Computed values

With rev-vdW-DF2, we obtain for ethyl alcohol adsorbed on an uncovered copper (110) surface (non-dissociative adsorption, θ = 0.93 nm⁻²) a shortest bond from adsorbate O to surface Cu of 2.11 Å.
Calculations on a surface Zn atom (bonded to 4 O, and to F of the adsorbate; 1.1 Å below the adsorbate-free surface's top heavy atom) beside intact adsorbed ClF3 on hydroxylated w-ZnO(0001) with a bridging OH coverage of 5.6 nm⁻² (coverage 0.92 × 10¹⁴ cm⁻²) with PBEsol ΔSCF on r2SCAN+rVV10 geometries (remark: its lab check passed, but had no case like this; the slab has an unscreened polarization field; partly dissociated, with a bond stretched by over 18%; the slab's own field lowers the top's lines by roughly 0.2 eV against the substrate's; its calibration, in a metal, may not carry over; at best metastable, as a reacted form is lower; a bond of the surface opens) yield a core-level Zn 2p3/2 binding energy (from the vacuum level of the adsorbate-free surface, calibrated to one measured line) of 1024.26 eV.